Calculated properties

Task: estimate the HSE result for Al₄Si₃N₈ (R3m).
Answer: net magnetic moment μ 0.00 μB per atom

Task: estimate the r²SCAN result for V₃Os₅CuGe (R3m).
Answer: net magnetic moment μ 0.00 μB per atom

Task: estimate the r²SCAN+D4 result for Sc₂HfH₆ (P-3m1).
Answer: net magnetic moment μ 0.00 μB per atom

Task: estimate the r²SCAN result for MgCu₂Sn (P6₃/mmc).
Answer: net magnetic moment μ 0.00 μB per atom

Q: What does r²SCAN+U give for Cu₂NiTiO₄ (P2/m)?
A: The net magnetic moment μ is 0.00 μB per atom.

Task: estimate the r²SCAN result for MgAlSiAs₃ (C222₁).
Answer: net magnetic moment μ 0.00 μB per atom

Q: What does HSE give for Li₃Nb₄Ru₃RhGe₄ (P-43m)?
A: The net magnetic moment μ is 0.00 μB per atom.

Q: What does r²SCAN give for Cd₃ZnS₄ (I-42m)?
A: The net magnetic moment μ is 0.00 μB per atom.

Q: What does r²SCAN+rVV10 give for Mg₅Hg₃Se₁₆ (R-3)?
A: The net magnetic moment μ is 0.00 μB per atom.

Task: estimate the r²SCAN+rVV10 result for RbPd₂Te₃ (R-3m).
Answer: net magnetic moment μ 0.00 μB per atom

Q: What does r²SCAN+rVV10 give for YAgS₂ (P-3m1)?
A: The net magnetic moment μ is 0.00 μB per atom.

Task: estimate the HSEsol result for Rh₂O₃ (R-3c).
Answer: net magnetic moment μ 0.00 μB per atom

Task: estimate the r²SCAN+U result for MnFe₂GeO₆ (R3).
Answer: net magnetic moment μ 0.50 μB per atom

Task: estimate the GGA-PBEsol result for MgSi₇C₇ (P3m1).
Answer: net magnetic moment μ 0.00 μB per atom

Task: estimate the r²SCAN result for ScZr4N5 (I4/m).
Answer: net magnetic moment μ 0.00 μB per atom

Q: What does vdW-DF3-opt2 give for NaBeN (R3m)?
A: The net magnetic moment μ is 0.00 μB per atom.

Task: estimate the r²SCAN result for Fe7Ga4Al20 (Pm-3).
Answer: net magnetic moment μ 0.00 μB per atom

Task: estimate the r²SCAN+rVV10 result for Mg₂Ni₃Ge (P6₃/mmc).
Answer: net magnetic moment μ 0.00 μB per atom

Q: What does r²SCAN give for La2IrO6 (P21/c)?
A: The net magnetic moment μ is 0.00 μB per atom.

Task: estimate the r²SCAN+rVV10 result for BiZnAlS₄ (P4/nnc).
Answer: net magnetic moment μ 0.00 μB per atom

Task: estimate the r²SCAN result for Cs₂VSe₃ (C2/m).
Answer: net magnetic moment μ 0.00 μB per atom

Q: What does revTPSS give for Mg₂Hg (P4/nmm)?
A: The net magnetic moment μ is 0.00 μB per atom.

Q: What does r²SCAN+rVV10 give for NaLaO₂ (I4₁/amd)?
A: The net magnetic moment μ is 0.00 μB per atom.

Task: estimate the r²SCAN+D4 result for GaSiSe (R-3m).
Answer: net magnetic moment μ 0.00 μB per atom

Q: What does r²SCAN give for LaMoBO₆ (P2₁)?
A: The net magnetic moment μ is 0.00 μB per atom.

Task: estimate the r²SCAN+rVV10 result for BiPd₃Te₂ (P6₃/mmc).
Answer: net magnetic moment μ 0.00 μB per atom

Task: estimate the optB86b-vdW result for Mg₃Bi₂Sb₂ (R-3m).
Answer: net magnetic moment μ 0.00 μB per atom

Q: What does r²SCAN give for Y₅PtAu₄Ga₃₀ (P4/m)?
A: The net magnetic moment μ is 0.00 μB per atom.

Q: What does r²SCAN+rVV10 give for Cu₂CdP₈ (P1)?
A: The net magnetic moment μ is 0.00 μB per atom.

Task: estimate the r²SCAN+rVV10 result for Mg₂In₄Se₃S₅ (R3m).
Answer: net magnetic moment μ 0.00 μB per atom

Q: What does r²SCAN+rVV10 give for Ag₂Mg₂CdSe₄ (R-3m)?
A: The net magnetic moment μ is 0.00 μB per atom.

Q: What does r²SCAN+rVV10 give for IrGeAs (Pmn2₁)?
A: The net magnetic moment μ is 0.00 μB per atom.